DFT results

An O atom (neighbours Ga at 1.82 Å (which has 4 O), Zn at 1.95 Å (5 O), Zn at 2.06 Å (4 O), In at 2.14 Å (6 O)) in amorphous In-Ga-Zn oxide (In:Ga:Zn = 2:1:3) (defect-free, quenched sample 5) was studied in r2SCAN (remark: not checked against measurements; a learned potential made the glass), where its O 1s XPS binding energy shift (initial-state approximation) referenced to the mean of all O sites in the defect-free film equals 0.11 eV. Within r2SCAN, an O atom (bonded to 3 Ga; 2.67 Å from the defect) at interstitial H (charge -1; as a hydroxyl; nearest metals Ga at 2.2 Å, Ga at 2.2 Å, Zn at 2.4 Å, Ga at 2.9 Å and Ga at 3.1 Å) in amorphous Ga-Zn-O with Ga:Zn = 2:1 (remark: not checked against measurements; a learned potential made the glass; metals trap two of the electrons; without the cell's charged background, about 0.2 eV higher per unit of positive charge; with the core hole its sign may differ) is found to have an O 1s XPS binding energy shift (initial-state approximation) referenced to the mean of all O sites in the defect-free film of 0.46 eV and an O 1s binding energy shift without final-state effects, relative to the same atom in the absence of the defect of -0.22 eV.